Q: What does vdW-DF-cx give for Al (space group Fm3̄m, #225)?
A: The theoretical VBM–CBM gap is 0.0 eV.
In the lab, it shows a band gap of 0 eV (a metal, no gap).

Q: What does MS2 give for rutile SnO₂ (space group P4₂/mnm, #136) (remark: doubtful: it includes the strain energy of another functional's geometry)?
A: The ΔE_f is -1.9 eV atom⁻¹.
In the lab, it shows a formation enthalpy of -138.8 kcal/mol (rutile).

Task: estimate the PBE+D3(BJ) result for substitutional P on the S site (next to 3 Mo) in TaMoS₂Te₂ (space group P3m1, #156) (1 out of 8) (remark: doubtful: the cells may differ in a second way, such as a distortion that only some of them made, so their differences needn't come from the stated change).
Answer: lattice parameter a 3.404 Å, lattice constant c 12.69 Å and relative change in volume per atom 0.057 %

Q: What does LDA give for TiMoTe₄ (space group P6̄m2, #187)?
A: The density of states within about 0.4 eV of the Fermi energy is 0.426 states/eV per atom.

Q: What does PBE give for the (101) Bi₂O₂Se surface (space group I4/mmm, #139) (3.7 Å slab)?
A: The E_surf is 0.3 J/m².

Task: estimate the LDA result for La₄Mn₇CoGe₄ (space group R3m, #160).
Answer: ΔE_f -0.2 eV atom⁻¹

Q: What does PBE give for the (010) YSc₂N₃ surface (space group C2/m, #12) (4.9 Å slab)?
A: The E_surf is 2.5 J/m².

Q: What does PBE give for the (11-20) surface of Y2ScAlN4 (space group R3m) (6.6 Å film)?
A: The conduction band minimum below the vacuum level is 2.0 eV.

Task: estimate the PBEsol result for Cu at a substitutional site in face-centered cubic Rh (1 out of 27).
Answer: lattice parameter a 3.775 Å, average bond length at the dopant site (12 nearest neighbors) 2.670 Å and relative change in volume per atom -0.364 %

Task: estimate the PBEsol result for substitutional In on the Pd site in Cs₂PdCl₄ (space group P4/mmm, #123) (1 out of 4).
Answer: total spin magnetic moment of the cell 0.999 μB and maximum atom-resolved spin moment 0.311 μB

Task: estimate the PBEsol result for a neutral missing Sb atom (site 1 of 2) in ordered InP₀.₅Sb₀.₅ (space group R3m, #160) (supercell of 32 atoms) (remark: doubtful: the moment doesn't fit the electron count, so bands are partly filled on this k-mesh).
Answer: theoretical highest occupied to lowest unoccupied eigenvalue gap 0.000 eV

Task: estimate the MACE-MPA-0 (machine-learned potential) result for substitutional B on the C site in ordered Hf₀.₅Ti₀.₅C (space group R3̄m, #166) (1 out of 14).
Answer: substitutional energy 1.4 eV

Q: What does r2SCAN give for H₄MnO₂Cl₂ (space group C2/m, #12) (remark: not the ground state)?
A: The maximum atom-resolved spin moment is 4.554 μB.

Q: What does MS2 give for Hf₆AgBi₂ (space group P6̄2m, #189)?
A: The density of states within about 0.4 eV of the Fermi energy is 0.660 states/eV per atom.

Task: estimate the LDA+SOC result for the (0001) surface of dhcp Pd (space group P63/mmc) (15.8 Å film).
Answer: density of states within about 0.2 eV of the Fermi energy 2.153 states/eV per atom

Q: What does PBE give for a (010) film of PdAuSn8 (about 12 Å thick (on the ordered crystal's own axes), with Bi for the outermost Sn)?
A: The work function is 3.9 eV.

Task: estimate the SCAN result for rock-salt MgO.
Answer: theoretical VBM–CBM gap 5.3 eV
Experiment gives MgO (Fm-3m) a band gap of 7.5 eV (cubic).

Task: estimate the PBEsol result for substitutional Hf on the Nb site (site 5 of 6) in ordered NbAs₀.₅P₀.₅ (space group Cm, #8) (16.7% Hf doping) (remark: doubtful).
Answer: density of states within about 0.4 eV of the Fermi energy 0.405 states/eV per atom

Task: estimate the PBE+D3(BJ) result for substitutional Ge on the Al site in InAlO₃ (space group P6₃/mmc, #194) (1 out of 6) (remark: doubtful: it includes the strain energy of another functional's geometry).
Answer: substitutional energy 4.9 eV

Q: What does PBEsol give for Mn₂Pt₂SnSb (space group R3m, #160)?
A: The lattice parameter a is 4.326 Å and the lattice constant c is 21.21 Å.

Q: What does PW91 give for a (010) film of Ga2AlAsSb2 (about 9 Å thick ({100} on the underlying tetragonal axes), with P for the outermost As)?
A: The conduction band minimum below the vacuum level is 4.1 eV.

Q: What does PBEsol give for MnRh₂Pd₂In (space group Pm, #6)?
A: The ΔE_f is -0.2 eV atom⁻¹.

Q: What does PBE+D3(BJ) give for CdBiO2Cl (space group P21/m)?
A: The theoretical lowest direct band-gap energy E_dir is 3.067 eV.

Task: estimate the HSEsol result for AlB₂N₃ (space group I4̄m2, #119).
Answer: theoretical largest energy gap near the Fermi level 4.407 eV and theoretical highest occupied to lowest unoccupied eigenvalue gap 4.407 eV